zinc-blende ZnS(110) at 1 ML H2S (one per top Zn), a third of it split into SH and H, surface S atom (bonded to 2 H, and to Hf of the adsorbate; donating an H bond to S; 1.6 Å above the adsorbate-free surface's top heavy atom) beside reacted HfCl4 (turned into Cl4H2HfS (with H2S from the slab, on S and Zn)), coverage 0.82 × 10¹⁴ cm⁻²; r2SCAN ΔSCF on r2SCAN+rVV10 geometries (remark: its lab check passed, but had no case like this; the surface is metastable, as it has a lower form; other products may be lower); S 2p3/2 binding energy (referenced to the vacuum level of the adsorbate-free surface, calibrated to one measured line): 168.67 eV; sulfur 2p3/2 core-electron binding energy shift (ΔCEBE) from the same level in the substrate: 2.30 eV; initial-state contribution to the S 2p3/2 core-level shift relative to the substrate peak: 1.19 eV; final-state contribution to the S 2p3/2 core-level shift relative to the substrate peak: 1.11 eV